Computed values

formula & space group & system & method & lattice constant a [Å] & lattice constant c [Å] & mean distance from the doped site to its nearest neighbour [Å] & change in volume per atom [%] \\
\hline
Cs$_2$SCl$_4$Br$_2$ & I4/mmm & I$_{\mathrm{Br}}$, 1 in every 8 substituted & DFT-r2SCAN & 7.580 & 10.11 & 2.684 & 1.129 \\